First-principles data

RbNaPbO3 (space group C2/c) was studied in r²SCAN, where its D_calc equals 5.83 g/cm^3, its formation energy with respect to competing phases equals 31 meV per atom and its cohesive energy E_c equals 3.57 eV atom⁻¹. Within r²SCAN, TbRhAs (space group Pnma) is found to have a D_calc of 10.10 g/cm^3, a formation energy with respect to competing phases of 40 meV per atom and an electronic DOS g(E_F) of 0.63 per eV per atom. Within r2SCAN+D4, Sb4Te2S (space group R-3m) is found to have a D_calc of 5.97 g/cm^3, a formation energy with respect to competing phases of 15 meV per atom and an electronic DOS g(E_F) of 0.01 per eV per atom. lithium trisilicate (space group Pbcm) was studied in r²SCAN, where its D_calc equals 2.44 g/cm^3, its formation energy with respect to competing phases equals 1 meV per atom and its cohesive energy E_c equals 5.97 eV atom⁻¹. Ba6SnNb4O18 (space group R-3m) was studied in r²SCAN, where its D_calc equals 6.39 g/cm^3, its formation energy with respect to competing phases equals -5 meV per atom and its cohesive energy E_c equals 6.25 eV atom⁻¹. Within r²SCAN, Ba2VN3 (space group Cmce) is found to have a D_calc of 5.52 g/cm^3, a formation energy with respect to competing phases of -181 meV per atom and a cohesive energy E_c of 5.15 eV atom⁻¹. Within r2SCAN+U, Fe4O5 (space group Cmcm) is found to have a D_calc of 5.58 g/cm^3 and a formation energy with respect to competing phases of 68 meV per atom. In experiments on TaTe2 (monoclinic, C2/m), the density is 9.4 g/cm³ (298 K). Within r2SCAN+D4, 1T-tantalum ditelluride (space group P-3m1) is found to have a D_calc of 8.69 g/cm^3, a formation energy with respect to competing phases of 37 meV per atom and an electronic DOS g(E_F) of 0.60 per eV per atom. RaCaNi (space group P21/m) was studied in r2SCAN+rVV10, where its D_calc equals 5.00 g/cm^3, its formation energy with respect to competing phases equals 120 meV per atom, its cohesive energy E_c equals 2.87 eV atom⁻¹ and its electronic DOS g(E_F) equals 0.64 per eV per atom. Within r²SCAN, In2GaP3 (space group I-4m2) is found to have a D_calc of 4.56 g/cm^3, a formation energy with respect to competing phases of 26 meV per atom and a cohesive energy E_c of 3.37 eV atom⁻¹. ScAsTe (space group Pnma) was studied in r²SCAN, where its D_calc equals 6.09 g/cm^3, its formation energy with respect to competing phases equals 53 meV per atom and its cohesive energy E_c equals 4.16 eV atom⁻¹. Rb4BaI6 (space group R-3c) was studied in r2SCAN+rVV10, where its D_calc equals 3.91 g/cm^3, its formation energy with respect to competing phases equals 38 meV per atom and its cohesive energy E_c equals 3.08 eV atom⁻¹. Within r²SCAN, ZrRhZn (space group Cmcm) is found to have a D_calc of 8.55 g/cm^3, a formation energy with respect to competing phases of -41 meV per atom, a cohesive energy E_c of 4.92 eV atom⁻¹ and an electronic DOS g(E_F) of 0.47 per eV per atom. Cu3PSe2S2 (space group Pmn21) was studied in r²SCAN, where its D_calc equals 4.92 g/cm^3, its formation energy with respect to competing phases equals 19 meV per atom and its cohesive energy E_c equals 3.52 eV atom⁻¹. Within r²SCAN, Cs12FeIr3F28 (space group Immm) is found to have a D_calc of 5.05 g/cm^3, a formation energy with respect to competing phases of -4 meV per atom, a cohesive energy E_c of 3.92 eV atom⁻¹ and an electronic DOS g(E_F) of 0.40 per eV per atom. Within r2SCAN+rVV10, Rb2SiAs2 (space group Ibam) is found to have a D_calc of 3.66 g/cm^3, a formation energy with respect to competing phases of -93 meV per atom and a cohesive energy E_c of 3.10 eV atom⁻¹. Cs2MgSiO4 (space group Cmc21) was studied in r2SCAN+U, where its D_calc equals 4.22 g/cm^3 and its formation energy with respect to competing phases equals 19 meV per atom. Within r²SCAN, iridium diselenide (space group Pnma) is found to have a D_calc of 9.78 g/cm^3, a formation energy with respect to competing phases of -73 meV per atom and a cohesive energy E_c of 4.48 eV atom⁻¹. Within r2SCAN+rVV10, Zn2InSb5 (space group Cm) is found to have a D_calc of 6.69 g/cm^3, a formation energy with respect to competing phases of 178 meV per atom, a cohesive energy E_c of 2.41 eV atom⁻¹ and an electronic DOS g(E_F) of 0.27 per eV per atom. IrS4 (space group P21/m) was studied in r2SCAN+rVV10, where its D_calc equals 5.22 g/cm^3, its formation energy with respect to competing phases equals 60 meV per atom and its cohesive energy E_c equals 4.26 eV atom⁻¹. nickel monophosphide (space group Pbca) was studied in r²SCAN, where its D_calc equals 5.96 g/cm^3, its formation energy with respect to competing phases equals 16 meV per atom, its cohesive energy E_c equals 4.48 eV atom⁻¹ and its electronic DOS g(E_F) equals 0.29 per eV per atom. CdGaAsS (space group R3m) was studied in r2SCAN+rVV10, where its D_calc equals 5.08 g/cm^3, its formation energy with respect to competing phases equals 11 meV per atom and its cohesive energy E_c equals 3.23 eV atom⁻¹. Within r²SCAN, Zr32ON40 (space group C2/m) (spin polarization neglected) is found to have a D_calc of 6.07 g/cm^3, a cohesive energy E_c of 7.00 eV atom⁻¹ and an electronic DOS g(E_F) of 0.086 per eV per atom. Within r²SCAN, CaZn2P2 (space group P-3m1) is found to have a D_calc of 4.07 g/cm^3, a formation energy with respect to competing phases of -104 meV per atom and a cohesive energy E_c of 3.21 eV atom⁻¹. Within r²SCAN, Sc3Hf2Sb3 (space group P63/mcm) is found to have a D_calc of 7.93 g/cm^3, a formation energy with respect to competing phases of 42 meV per atom, a cohesive energy E_c of 4.87 eV atom⁻¹ and an electronic DOS g(E_F) of 0.49 per eV per atom. natisite-type lithium vanadyl silicate was studied in r²SCAN, where its D_calc equals 3.21 g/cm^3, its formation energy with respect to competing phases equals -7 meV per atom and its cohesive energy E_c equals 5.69 eV atom⁻¹. Sr4HfO6 (space group R-3c) was studied in r²SCAN, where its D_calc equals 6.02 g/cm^3, its formation energy with respect to competing phases equals 66 meV per atom and its cohesive energy E_c equals 6.00 eV atom⁻¹. Within r2SCANh, Cu8In7CrSe8S8 (space group C2) is found to have a D_calc of 5.21 g/cm^3 and a formation energy with respect to competing phases of 42 meV per atom. Zr3In (space group Pm-3m) was studied in r²SCAN, where its D_calc equals 7.25 g/cm^3, its formation energy with respect to competing phases equals -43 meV per atom, its cohesive energy E_c equals 5.17 eV atom⁻¹ and its electronic DOS g(E_F) equals 0.70 per eV per atom. Co2GaGe2 (space group P-3m1) was studied in r²SCAN, where its D_calc equals 8.24 g/cm^3, its formation energy with respect to competing phases equals 51 meV per atom, its cohesive energy E_c equals 4.07 eV atom⁻¹ and its electronic DOS g(E_F) equals 0.30 per eV per atom. lanthanum selenite (space group Pnma) was studied in r²SCAN, where its D_calc equals 5.07 g/cm^3, its formation energy with respect to competing phases equals -158 meV per atom and its cohesive energy E_c equals 4.97 eV atom⁻¹. AgMg2GaS4 (space group I-42m) was studied in r²SCAN, where its D_calc equals 3.33 g/cm^3, its formation energy with respect to competing phases equals 12 meV per atom and its cohesive energy E_c equals 3.76 eV atom⁻¹.